Formula & Space group & Theory & Result \\
\hline
MoN$_{4}$Zn$_{3}$ & No. 26 & WC & ΔE relative to the Pmn21 configuration 140.6 meV/atom \\
GeN$_{8}$Si$_{2}$Sn$_{3}$ & No. 44 & DFT-PBEsol & distance from Sn to its farthest first-shell neighbor 2.151 Å \\